{"compound": "Cs3CoI5", "space_group": "Fm-3m", "method": "DFT (PBE)", "formation energy [eV per atom]": -1.1}
{"compound": "Rb2CuFeCl6", "space_group": "R-3m", "method": "r²SCAN+rVV10", "largest atomic moment [μB]": 3.89, "magnetisation [T]": 0.00, "lead of parallel spins over the best other order [meV per magnetic atom]": -21}
{"compound": "Ni2Mn3O8", "space_group": "P-1", "method": "DFT (PBE)", "density [g/cm³]": 5.41, "energy above competing phases [meV/atom]": 22, "cohesive energy [eV/atom]": 4.95}
{"compound": "Rb2PbO3", "space_group": "Cmc21", "method": "r2SCAN meta-GGA", "density [g/cm³]": 5.77, "energy above competing phases [meV/atom]": -57, "cohesive energy [eV/atom]": 3.49, "experiment": "Rb2PbO3 (Pnma): density 5.84 g/cm³ (single crystal, X-ray density, X-ray diffraction)"}
{"compound": "LuIrZn2", "space_group": "Fm-3m", "method": "DFT (PBE)", "density [g/cm³]": 12.58, "energy above competing phases [meV/atom]": 150, "cohesive energy [eV/atom]": 3.82, "states at Fermi level [per eV per atom]": 0.65}
{"compound": "Na5Co3Mn2O10", "space_group": "C2/m", "method": "r2SCAN meta-GGA", "largest atomic moment [μB]": 2.54, "magnetisation [T]": 0.00, "lead of parallel spins over the best other order [meV per magnetic atom]": -27.9}
{"compound": "Li2CdPb", "space_group": "F-43m", "method": "r2SCAN meta-GGA", "net magnetic moment [μB per atom]": 0.0}
{"compound": "KLiSiF6", "space_group": "P312", "method": "r²SCANh", "calculated band gap [eV]": 9.5}
{"compound": "Ca2Zr3O8", "space_group": "P21", "method": "r2SCAN meta-GGA", "formation energy [eV per atom]": -3.6}
{"compound": "AgTaSe3", "space_group": "Cmcm", "method": "r2SCAN meta-GGA", "formation energy [eV per atom]": -0.6}
{"compound": "ScNiSi", "space_group": "P63mc", "method": "r2SCAN meta-GGA", "net magnetic moment [μB per atom]": 0.0}
{"compound": "Gd2Ni2Ga", "space_group": "Immm", "method": "r2SCAN meta-GGA", "net magnetic moment [μB per atom]": 3.0}